DFT results

C9H6FNO3Se in P-1
functional: rVV10
ΔHf: -0.17 eV atom⁻¹

Ga6Al2P2Sb5As in Cm
functional: r2SCAN
ΔHf: -0.29 eV atom⁻¹